First-principles data

| Compound | Theory | Remark | Minimum thermal conductivity at 300 K (Cahill-Pohl model) [W m-1 K-1] | Cahill-Pohl minimum thermal conductivity at high temperature [W m-1 K-1] | Speed of sound (longitudinal) [km/s] | Shear wave velocity [km/s] |
|---|---|---|---|---|---|---|
| amorphous germanium-arsenic-tellurium (36 at.% Ge, 30 at.% As and 34 at.% Te) | r2SCAN+rVV10 | a learned potential made the glass; its conductivities tend to be high | 0.34 | 0.34 | 2.72 | 1.54 |